First-principles data

According to SG4, the PtGeSb (010) surface [#14] (9.7 Å thick layer) (remark: doubtful: it includes the strain energy of another functional's geometry) has a surface energy σ of 1.21 J m⁻².

According to DFT-r2SCAN, AlGaS3 [#9] has an enthalpy of formation of -1.02 eV per atom.

According to DFT (LDA), Zn-site Sn in Mg4Au2Zn [#166] (1-in-7 replacement) (remark: doubtful: it includes the strain energy of another functional's geometry) has a ΔE_sub of 0.37 eV.

According to DFT-r2SCAN, a neutral Nb vacancy in CaNb2Ir2 [#139] (25-atom simulation cell) has a near-Fermi-level density of states (DOS, window half-width ≈ 0.4 eV) of 0.541 states/eV per atom.

According to DFT-r2SCAN, Pt-site Mn in PtAuCuIn [#119] (1-in-8 replacement) has a near-Fermi-level density of states (DOS, window half-width ≈ 0.4 eV) of 0.322 states/eV per atom, a spin polarization near the Fermi level of -6.19 %, a total spin magnetic moment of the cell of 3.727 μ_B and a largest single-site spin moment (m_max) of 4.053 μ_B.

According to TM, a neutral native Te interstitial in Nb3WSeTe7 [#8] (vs. pure elements, 36 atoms/cell) (remark: doubtful: it includes the strain energy of another functional's geometry) has a formation energy of 1.73 eV.

According to DFT-r2SCAN, the (110) surface of Sc2TiAs3 [I4/mmm] (5.3 Å film) has a near-Fermi-level density of states (DOS, window half-width ≈ 0.2 eV) of 0.373 states/eV per atom.

At the DFT-r2SCAN level, a neutral Pt vacancy (next to 3 La and 6 Sn) in LaPtSn [P31m] (27-atom cell, from the pure elements) shows a formation energy of 2.36 eV.

According to EV93, a (100) film of Ba2CdB2O6 (about 8 Å thick, with Ca for the outermost Ba) has an E_vac − E_VBM of 4.85 eV.

At the DFT-HSE06 level, a neutral H vacancy (2-fold site) in K2AlH5 [P4/mmm] (32-atom cell, from the pure elements) shows a formation energy of 1.39 eV.

At the DFT-r2SCAN level, TiCoNi2Al2 [#65] shows a cell parameter a of 4.077 angstrom, a lattice parameter b of 12.41 angstrom, a lattice parameter c of 2.875 angstrom, a calculated density of 6.349 g/cm³, an average nearest-neighbour interatomic distance of 2.494 angstrom and a shortest interatomic distance of 2.494 angstrom.

According to DFT-HSE06, RbCo2Se2 [I4/mmm] has a total magnetic moment per atom of 0.99 μB/atom.

According to HISS+SOC, Al2BPAs2 [#156] has a calculated minimum direct band gap of 1.348 eV and a direction-averaged hole mass mh (harmonic mean) of 0.277 m_0.

According to PBEsol0, a neutral Ca vacancy in Ca2Al2Se5 [#164] (36-atom simulation cell) (remark: doubtful: the moment doesn't fit the electron count, so bands are partly filled on this k-mesh) has a calculated maximum gap around the Fermi energy of 1.215 eV, a calculated HOMO-LUMO gap of 0.000 eV, a total spin magnetic moment of the cell of 1 μ_B and a largest single-site spin moment (m_max) of 0.255 μ_B.

At the DFT (LDA) level, the CuGeAsS (11-20) surface [#160] (3.8 Å thick layer) (remark: doubtful: it includes the strain energy of another functional's geometry) shows a surface energy σ of 0.68 J m⁻².

According to DFT-r2SCAN, Ga5SnP2As2Sb2 [#8] (middle pair) has a calculated HOMO-LUMO gap of 0.000 eV.

At the optB88-vdW level, Ca4GeTe3Se2 [#1] (remark: doubtful: it includes the strain energy of another functional's geometry) shows an E_mix (ref. Ca4GeSe5 and Ca4GeTe5, both I4) of 26.11 meV/atom.

According to DFT-r2SCAN, Ta5Mn4Fe [P4/mmm] has a second-order elastic constant C13 of 139.9 GPa, a second-order elastic constant C33 of 448.5 GPa, a second-order elastic constant C44 of 95.60 GPa, a largest single-site spin moment (m_max) of 1.370 μ_B, a ν_VRH of 0.294 and a polycrystalline longitudinal elastic wave velocity vl of 5.384 km s⁻¹.

At the DFT (LDA) level, the fluorite-type PtSn2 (110) surface [#225] (4.6 Å thick layer) shows a near-Fermi-level density of states (DOS, window half-width ≈ 0.2 eV) of 0.688 states/eV per atom.

At the SOGGA level, the NbW2 (100) surface [#65] (9.5 Å thick layer) (remark: doubtful: it includes the strain energy of another functional's geometry) shows a surface energy σ of 4.10 J m⁻².

At the DFT-r2SCAN level, Hf4Zr4Ir4CoNi3 [#215] shows an average volume per atom of 17.0 Å³ per atom.

At the DFT-PBEsol level, neutral antisite Ti on the Mg sublattice (site 2 of 2) in Mg7TiH16 [#225] (vs. pure elements, 24 atoms/cell) shows a formation energy of -1.60 eV.

According to DFT-r2SCAN, a (001)-oriented film of Sc4TiSb5 (approx. thickness: 14 Å, orientation: {100} (parent cubic basis), substitution: Zr for outermost Sc) has a near-Fermi-level density of states (DOS, window half-width ≈ 0.2 eV) of 0.647 states/eV per atom.

According to DFT-PBEsol, P-site As (4-fold site) in UCuP2 [#139] (12.5% As-doped) has a cell parameter a of 3.752 angstrom, a lattice parameter c of 18.20 angstrom, an average bond length at the dopant site (4 nearest neighbors) of 2.463 angstrom and an atomic volume change ΔΩ/Ω0 of 1.658 %.